DFT results

## Sr2PdAg3 [Pmm2]
DFT (r2SCAN) results
electrons per atom (filled shells, Pd 4d): 9.7
band centre from the Fermi level (filled shells, Pd 4d): -2.24 eV
electrons per atom (filled shells, Ag 4d): 9.9
band centre from the Fermi level (filled shells, Ag 4d): -4.84 eV

## Mg₃Ag₄Ga₂ [No. 12]
DFT (r2SCAN) results
colour CIELAB (L*): 88
colour CIELAB (a*): 0.00
colour CIELAB (b*): -1
colour CIELAB (C*): 2

## Sc₂CoPt₃Si₄ [No. 115]
DFT (r2SCAN) results
elastic constant (C11): 209 GPa
elastic constant (C12): 105 GPa
elastic constant (C13): 146 GPa
elastic constant (C33): 279 GPa
elastic constant (C44): 66.0 GPa
elastic constant (C66): 81.9 GPa

## Ca₃Ni₂Zn₇ [No. 166]
DFT (r2SCAN) results
width of hyperbolic range: 0.00 eV
mean interband ε2 from 800 to 2500 nm: 48

## Sc₂NiCu₃ [No. 166]
DFT (r2SCAN) results
states at the Fermi level: 0.65 per eV per atom

## Sr2GdTaO6 [P21/c]
DFT (r2SCAN) results
field gradient Vzz (Sr): -4.86 ×10²¹ V/m²
field gradient's asymmetry (Sr): 0.15
quadrupole coupling size (Sr): 35.8 MHz
highest NQR line (Sr): 5.96 MHz
field gradient Vzz (Gd): 3.59 ×10²¹ V/m²
field gradient's asymmetry (Gd): 0.24

## YPdF₆ [No. 2]
DFT (r2SCAN) results
mean Bader charge (Y): 2.43 e
mean Bader charge (Pd): 1.68 e
mean Bader charge (F): -0.68 e

## Zn₂WO₄ [No. 15]
GW (G0W0 from r2SCAN) results
calculated band gap: 2.28 eV

## BaAlGeH [No. 156]
r2SCAN shifted to the HSE06 gap results
refractive index at 589 nm (across c): 5.10
refractive index at 589 nm (along c): 3.82

## UPCl₁₀ [No. 2]
r2SCAN+rVV10 results
volume: 27.6 Å³ per atom

## La₆P₅Se [No. 12]
r2SCAN+rVV10 results
formation energy: -1.95 eV per atom

## Fe₂RhPd [No. 123]
DFT (r2SCAN) results
states at the Fermi level: 0.77 per eV per atom

## Sr2CuAu3As4 [P-4m2]
DFT (r2SCAN) results
absorption of a small sphere in water (400 to 700 nm): 16 μm²/μm³
absorption of a small sphere in water (700 to 1350 nm): 8.5 μm²/μm³

## Mg₂IrGa₃ [No. 194]
DFT (r2SCAN) results
mean Bader basin volume (Mg): 6.2 Å³
mean Bader basin volume (Ir): 29.5 Å³
mean Bader basin volume (Ga): 18.7 Å³

## Cs₃AgMg₂Cl₈ [No. 164]
r2SCAN+rVV10 shifted to the HSE06 gap results
refractive index at long wavelengths: 1.64
electronic permittivity: 2.69
refractive index at 589 nm: 1.66
birefringence at long wavelengths: 0.025
birefringence at 589 nm: 0.027
Abbe number: 49

## Sr₃LaRh₈ [No. 160]
DFT (r2SCAN) results
permittivity at 633 nm (ε1): -15
permittivity at 633 nm (ε2): 19